Simulation summary

formula, space group, theory, remark, volume [Å³ per atom]
ordered Mg0.4Cd0.6O, "Imm2, #44", DFT-r2SCAN, -, 14.3
BaNi2P2, I4/mmm, DFT-HSE06, doubtful: it relaxed to a cell whose proportions differ from the given one's by over 8%, 18.5
CaLiLuIn, "F-43m, #216", optB86b-vdW, -, 25.5
ordered AlP0.6As0.4, "R3m, #160", r2SCAN-L, -, 21.3